crystal, space group, case, method, remark, surface energy σ [J/m²]
monoclinic Ta6Ru5Rh(110), #12, film 8.1 angstroms in thickness, DFT (PBEsol), -, 3.3
monoclinic BeP2(001), #15, film 11.2 angstroms in thickness, WC, doubtful: it includes the strain energy of another functional's geometry, 1.5
tetragonal Ta8Pd(100), #139, film 4.8 angstroms in thickness, DFT (LDA), doubtful: it includes the strain energy of another functional's geometry, 3.5
orthorhombic Cs2LiSb(010), #63, film 21.8 angstroms in thickness, DFT (r2SCAN), -, 0.4
CeGa2, P6/mmm, "(11-20) surface, 4.2 Å film", SevenNet-0 (machine-learned potential), -, 0.9
NbN, I41md, "(110) surface, 5.1 Å film", DFT (r2SCAN), -, 3.0
monoclinic Cs2HfCl4Br2(100), #12, film 19.1 angstroms in thickness, TM, doubtful: it includes the strain energy of another functional's geometry, 0.1
trigonal KCrS2(10-10), #164, film 9.3 angstroms in thickness, MACE-MPA-0 (machine-learned potential), -, 0.4
Mn, P63/mmc, "(0001) surface, 4.0 Å film", WC, doubtful: it includes the strain energy of another functional's geometry, 2.9
hexagonal MoPt3Pd3(0001), #176, film 6.7 angstroms in thickness, EAM (force field), -, 1.8
TiRhPtZn, I-4m2, "(100) surface, 4.0 Å film", vdW-DF2, doubtful: it includes the strain energy of another functional's geometry, 1.3
FeGa2Al6, P-62m, "(10-10) surface, 6.1 Å film", WC, doubtful: it includes the strain energy of another functional's geometry, 1.0